| formula | space group | theory | E_form [eV atom⁻¹] |
|---|---|---|---|
| InBN2 | R3m | SevenNet-l3i5 (machine-learned potential) | 0.1 |